DFT results

We ran detailed balance with unit sticking on r²SCAN+rVV10//rev-vdW-DF2 on the HCN/TiSi2(021) adsorption system (C49 phase, Si outermost layer, axes ordered a < c < b) (remark: the same calculation in rev-vdW-DF2 missed its lab check on binding energies) and found that its log10 of the desorption rate constant in s⁻¹ (200 °C) is -3.7, its log10 of the desorption rate constant in s⁻¹ (300 °C) is -0.1 and its log10 of the desorption rate constant in s⁻¹ (400 °C) is 2.5. When P on the Si site (P_{Si}) in hafnium orthosilicate in I41/amd (spin state with total moment 0 μB for defect charge -1 and 1 μB for defect charge -2) is calculated with DFT-HSE06 (remark: it has rearranged away from the named sites; one charge is never the lowest (negative U); such energies were too low in their lab check), the vertical photoionization energy (electron release from charge -2) is 2.51 eV and the vertical emission energy if radiative (hole capture at charge -2) is 4.73 eV. We ran rev-vdW-DF2 on an ordered monolayer of the thiol C4H10S (R-SH → RS* + ½ H2, R = butyl) on pristine Cu(100) (surface density 5.26 molecules per nm², 2 in each cell) (remark: not checked against measurements; without the metal adatoms that real thiolates bind) and found that its reaction energy per molecule (from the uncoated surface and the gas, negative if favourable) is -1.65 eV and its reaction energy per area (from the uncoated surface and the gas, negative if favourable) is -8.7 eV/nm². When CH3C(CH2)N* + O* -> CH3C(CH)N* + OH* on Mo (321) is calculated with harmonic transition-state theory on RPBE//rev-vdW-DF2, the log10 of the forward rate constant in s⁻¹ (200 °C, per site at unit coverages) is 4.2, the log10 of the forward rate constant in s⁻¹ (300 °C, per site at unit coverages) is 6.0, the log10 of the forward rate constant in s⁻¹ (400 °C, per site at unit coverages) is 7.2 and the log10 of the backward rate constant in s⁻¹ (300 °C, per site at unit coverages) is 5.0.